BiSb<sub>3</sub>SeTe<sub>5</sub> (Cm) | PBE (remark: without LO-TO splitting) | ω<sub>max</sub>(Γ): 166 cm-1
WMo<sub>6</sub> intermetallic (R-3) | EAM (force field) (remark: without LO-TO splitting) | ω<sub>max</sub>(Γ): 264 cm-1
Al<sub>2</sub>Ga<sub>2</sub>As<sub>3</sub>Sb (R3m) | PET-MAD-S 1.6 (machine-learned potential) (remark: without LO-TO splitting) | ω<sub>max</sub>(Γ): 365 cm-1
Ga<sub>3</sub>InAs<sub>3</sub>Sb (Cm) | PET-OMAD-S (machine-learned potential) (remark: without LO-TO splitting) | ω<sub>max</sub>(Γ): 253 cm-1
Ti2SO (Imm2) | SevenNet-0+D3(BJ) (machine-learned potential) (remark: without LO-TO splitting) | ω<sub>max</sub>(Γ): 421 cm-1
Mo<sub>2</sub>Ti<sub>2</sub>CN (I-4m2) | PET-OMAD-S (machine-learned potential) (remark: without LO-TO splitting) | ω<sub>max</sub>(Γ): 761 cm-1
TiTaRu2 (P4/mmm) | PET-MAD-S 1.6 (machine-learned potential) (remark: without LO-TO splitting) | ω<sub>max</sub>(Γ): 235 cm-1
BiSbSeTe<sub>2</sub> (P2/m) | PET-OMAD-S+D3(BJ) (machine-learned potential) (remark: without LO-TO splitting) | ω<sub>max</sub>(Γ): 165 cm-1
Ni2CuAl (Pmm2) | PBEsol (remark: without LO-TO splitting) | ω<sub>max</sub>(Γ): 320 cm-1
BaSbBr (Fdd2) | PBEsol (remark: without LO-TO splitting) | ω<sub>max</sub>(Γ): 113 cm-1
scandium gallium oxide (ScGaO<sub>3</sub>) (C2/m) | MACE-MPA-0 (machine-learned potential) (remark: without LO-TO splitting) | ω<sub>max</sub>(Γ): 686 cm-1
MnCo3 (Pmmm) | MEAM (force field) (remark: without LO-TO splitting) | ω<sub>max</sub>(Γ): 246 cm-1
NbMo<sub>2</sub> intermetallic (Fmmm) | PBEsol (remark: without LO-TO splitting) | ω<sub>max</sub>(Γ): 239 cm-1
Nb2GeSe (Imm2) | PET-MAD-S 1.6 (machine-learned potential) (remark: without LO-TO splitting) | ω<sub>max</sub>(Γ): 297 cm-1
In5GaSe5S (Cm) | PET-OMat-S+D3(BJ) (machine-learned potential) (remark: without LO-TO splitting) | ω<sub>max</sub>(Γ): 284 cm-1
VSiC<sub>2</sub> (P3m1) | PBEsol (remark: without LO-TO splitting) | ω<sub>max</sub>(Γ): 799 cm-1
AgCu<sub>2</sub>Sn<sub>2</sub> intermetallic (C2/m) | PET-OMAD-S (machine-learned potential) (remark: without LO-TO splitting) | ω<sub>max</sub>(Γ): 191 cm-1
TaNbP2 (Cm) | PET-OMat-S (machine-learned potential) (remark: without LO-TO splitting) | ω<sub>max</sub>(Γ): 417 cm-1
Hf<sub>4</sub>CN (Cmmm) | PBE (remark: without LO-TO splitting) | ω<sub>max</sub>(Γ): 615 cm-1
Fe2PtPd (Pmmm) | PET-OMat-S (machine-learned potential) (remark: without LO-TO splitting) | ω<sub>max</sub>(Γ): 254 cm-1
Fe2CoNi2 (I4/mmm) | MACE-MPA-0 (machine-learned potential) (remark: without LO-TO splitting) | ω<sub>max</sub>(Γ): 230 cm-1
ordered Ta<sub>0.5</sub>Nb<sub>0.5</sub>C (P4/mmm) | MACE-MPA-0 (machine-learned potential) (remark: without LO-TO splitting) | ω<sub>max</sub>(Γ): 538 cm-1
Cd<sub>2</sub>Pb<sub>3</sub>SeTe<sub>4</sub> (R-3m) | MACE-MPA-0 (machine-learned potential) (remark: without LO-TO splitting) | ω<sub>max</sub>(Γ): 130 cm-1
graphite (carbon) (P6<sub>3</sub>/mmc), two-dimensional structure, 1-layer-thick film | r2SCAN+rVV10 (remark: without LO-TO splitting) | ω<sub>max</sub>(Γ): 1596 cm-1